DFT results

With PBEsol on r2SCAN geometries, we obtain for the recoil ejection of F from the surface of Si(111), with one F on each top Si atom (kick along the outward normal to the F atom, which has 1 F-Si bond to the surface and is outermost, 1.15 nm² cell at 0 K) (remark: the same calculation in r2SCAN missed its lab check on differences between elements' cohesive energies) an unrelaxed binding energy of F (cost of removal as a neutral atom, all atoms fixed) of 6.10 eV.